r2SCAN predicts that an O atom (neighbours Zn at 1.86 Å (which has 3 O), Zn at 1.90 Å (4 O), In at 2.16 Å (6 O); 2.95 Å from the defect) at an O vacancy holding one H (charge -1; as H on metal; the missing O was bonded to 1 In and 2 Ga; nearest metals Ga at 1.6 Å, Ga at 1.8 Å, In at 2.3 Å, Zn at 3.2 Å and Zn at 3.2 Å) in InGaZnO4 (amorphous, low density, 4.75 g/cm³) (remark: not checked against measurements; a learned potential made the glass; metals trap two of the electrons, and in HSE06 such forms are almost never as stable as charge +1; without the cell's charged background, about 0.2 eV higher per unit of positive charge; with the core hole its sign may differ) has an initial-state O 1s core-level binding energy shift relative to the O average in the defect-free film of -0.41 eV and a defect-induced initial-state shift in the O 1s binding energy of the same atom of -1.00 eV.